Computed values

crystal, system, method, remark, initial-state O 1s core-level binding energy shift relative to the O average in the defect-free film [eV], "O 1s binding energy shift in the initial-state approximation, relative to the same atom without the defect [eV]"
amorphous InGaZnO4 of low density (4.75 g/cm³), "O atom (bonded to 3 Ga; 3.94 Å from the defect) at interstitial H (charge +1; as a hydroxyl; nearest metals Ga at 2.4 Å, Ga at 2.6 Å, Zn at 2.7 Å, Zn at 2.9 Å and In at 3.2 Å)", r2SCAN meta-GGA, "not checked against measurements; a learned potential made the glass; without the cell's charged background, about 0.2 eV higher per unit of positive charge; with the core hole its sign may differ", 0.34, 0.18